First-principles data

formula; symmetry; case; method; remark; result
double perovskite YSr₂SbO₆; -; point defect v_Y; r2SCAN with HSE06 band edges; -; "(+3/+1) defect level above the top of the valence band 1.06 eV; (+3/+1) defect level below the bottom of the conduction band 4.71 eV; (+1/0) defect level above the top of the valence band 1.32 eV; donor ionization energy (+1/0) 4.45 eV; (−2/−3) defect level above the top of the valence band 1.80 eV; (−2/−3) defect level below the bottom of the conduction band 3.97 eV"
SnPtEr; P-62m, no. 189; (10-10)-oriented surface, Er-terminated, with Pt beneath; r2SCAN meta-GGA; -; outward displacement of the outermost Er atoms relative to the slab centre -0.21 angstrom
L12 Pt₃Ti; Pm-3m, no. 221; (1 1 0)-oriented surface, terminated by a half layer of TiPt, with 2 Pt beneath; r2SCAN meta-GGA; -; surface energy γ 2.28 J/m^2
tetragonal thorium diarsenide; -; (0 0 1)-oriented surface, As-terminated, with Th beneath; r2SCAN meta-GGA; -; electron work function 5.19 eV
In₀.₉₃₈Mo₀.₀₆₂N; P6₃mc, no. 186; statistically disordered mixed crystal; r2SCAN meta-GGA; -; mean abs. μ_spin in Mo spheres 0.95 Bohr magnetons
C54 titanium disilicide; Fddd, no. 70; isolated Fe solute atom; r2SCAN meta-GGA; "it replaces Ti; with a chemical potential of -1.59 eV for the replaced atom"; enthalpy of dissolution of the solute from its elemental form 0.36 eV
ZnCd₂MgSe₄; I-4, no. 82; point defect v_Se, at the defect's most favorable μ limit; r2SCAN+rVV10 with HSE06 band edges; further charges may be stable; "formation energy in the +2 charge state with the Fermi level at the valence band maximum -0.45 eV; formation energy in the 0 charge state with the Fermi level at the valence band maximum 1.69 eV"
C14H16Ag2F6N6O8S2; C2/m; (100) surface, ending in 2 H over 2 C and ON2; r2SCAN+rVV10; -; surface energy γ 0.20 J/m^2
chalcopyrite GaInP₂; -; point defect Ga_In, at the defect's most favorable μ limit; r2SCAN with HSE06 band edges; -; defect formation energy at mid-gap 0.11 eV
MgBeS2; I-42d; (110) surface, ending in S over MgBe; r2SCAN meta-GGA; -; surface energy γ 0.64 J/m^2
rutile titanium(IV) oxide; P4₂/mnm, no. 136; v_O–v_O pair; HSE06 hybrid DFT; sensitive to the host's soft mode; "metastable (+3/+2) defect level above the top of the valence band 3.16 eV; metastable (+3/+2) defect level below the bottom of the conduction band 0.22 eV; metastable (+2/+1) defect level above the top of the valence band 3.19 eV; metastable (+2/+1) defect level below the bottom of the conduction band 0.19 eV; metastable (+1/0) defect level above the top of the valence band 3.05 eV; metastable donor ionization energy (+1/0) 0.34 eV"
TlGeS₂; Pnma, no. 62; electron trapped by its own lattice distortion; r2SCAN+rVV10; no self-trapped carrier was found; E_trap 0.00 eV
wolframite-type magnesium wolframate; -; (0 1 1)-oriented surface, O-terminated, with Mg beneath; r2SCAN meta-GGA; -; outward displacement of the outermost O atoms relative to the slab centre -0.06 angstrom
hafnium zirconate (HfZrO₄); Pc, no. 7; Sr_Hf–W_Hf pair, ordered alloy; PBE0; "some electrons of Sr_Hf–W_Hf(-5) may be the host's own; Sr_Hf–W_Hf(-5) may not be converged"; (−3/−5) defect level above the top of the valence band 5.57 eV
Zn₂MgO₃; Imm2, no. 44; point defect Al_Zn; r2SCAN with HSE06 band edges; -; "(+1/0) defect level above the top of the valence band 3.14 eV; donor ionization energy (+1/0) 0.06 eV"
langasite-type NbAl₃Ca₃Si₂O₁₄; -; point defect Hᵢ; r2SCAN with HSE06 band edges; -; "(+1/0) defect level above the top of the valence band 4.22 eV; donor ionization energy (+1/0) 1.37 eV"
wurtzite zinc monoxide; -; Sn_Zn–v_O pair; HSE06 hybrid DFT; Sn_Zn–v_O(+4) may not be converged; "metastable (+4/+3) defect level above the top of the valence band 0.35 eV; metastable (+4/+3) defect level below the bottom of the conduction band 2.18 eV"
Fe₅NiO₈; R-3m, no. 166; (01-12)-oriented surface, Fe₂O₄-terminated, with Fe beneath and, on the other side, Fe-terminated, with NiFeO₄ beneath; r2SCAN meta-GGA; -; "avg. surface energy γs 1.33 J/m^2; azimuthally averaged mean surface stress (tensile > 0) 0.6 N/m"
InSbSe; Cm, no. 8; point defect Cl_Se, site at 0.89 0 0.22, multiplicity 2, Wyckoff letter a; r2SCAN+rVV10 with HSE06 band edges; -; spectral width of the emission at T = 300 K (h⁺ capture, initial q = -1) 0.39 eV
Sr3Cu2Fe2O5S2; I4/mmm; (001) surface, ending in half a plane of Cu over S, from the bulk band edges; r2SCAN meta-GGA; -; electron affinity 4.14 eV
Ga₄AsP₃; P-43m, no. 215; point defect Mn_Ga; r2SCAN with HSE06 band edges; -; emission FWHM at 300 K for electron capture in charge state 0 0.23 eV
monoclinic zirconium(IV) oxide; P2₁/c, no. 14; Al_Zr–Y_Zr pair; HSE06 hybrid DFT; "the host may rearrange around Al_Zr–Y_Zr(0); the host may rearrange around Al_Zr(+1)"; pair binding energy (Al_Zr⁺¹ + Y_Zr⁻¹ -> (Al_Zr-Y_Zr)⁰, isolated defects minus complex) 1.70 eV
zirconium trisulphide (ZrS₃); P2₁/m, no. 11; point defect As_S, site multiplicity 2, Wyckoff letter e, coordinates 0.03 0.25 0.83; HSE06 hybrid DFT; -; "acceptor ionization energy (0/−1) 1.33 eV; (0/−1) defect level below the bottom of the conduction band 0.65 eV"
Ba2IrO5; Pnma; -; r2SCAN meta-GGA; -; "NN Ir–O separation 1.87 angstrom; NN Ba–O separation 2.69 angstrom"
wurtzite gallium mononitride; -; O_N–S_N pair; r2SCAN meta-GGA; -; metastable (+1/0) defect level above the top of the valence band 2.38 eV
MgZnS2; Pmc21; Li on Zn's site; r2SCAN with HSE06 band edges; -; emission FWHM at 300 K for electron capture in charge state 0 0.46 eV
pentamagnesium digallide (Mg₅Ga₂); Ibam, no. 72; neutral point defect v_Mg, Wyckoff 4a, (x, y, z) = (0, 0, 0.25), Mg-rich chemical potentials; r2SCAN meta-GGA; -; formation energy E_f 0.65 eV
In₄La₃Ge; I4/mcm, no. 140; (1 0 0)-oriented surface, La-terminated, with 2 In beneath; r2SCAN meta-GGA; -; electron work function 3.50 eV
Sr₄SeS₃; C2/m, no. 12; point defect Er_Sr, most favourable growth environment for this defect, position 4i, (x, y, z) = (0.37, 0, 0.13); r2SCAN+rVV10 with HSE06 band edges; -; defect formation energy at mid-gap -0.89 eV
Pd₈Te; I4/mmm, no. 139; isolated Al solute atom; r2SCAN meta-GGA; it replaces Te; "solution energy E_sol at solute saturation 0.05 eV; volume difference relative to the pure host -7.7 Å³ per solute atom"
wolframite-type InVO4; P2/c; Sn on In's site, in the growth that favours it most; r2SCAN with HSE06 band edges; further charges may be stable; "formation energy in the +1 charge state with the Fermi level at the valence band maximum -2.13 eV; formation energy in the 0 charge state with the Fermi level at the valence band maximum 0.56 eV"
Ti₂In₂O₇; C2/m, no. 12; (1 1 0)-oriented surface, O-terminated, with O and In beneath; r2SCAN meta-GGA; -; outward displacement of the outermost O atoms relative to the slab centre -0.03 angstrom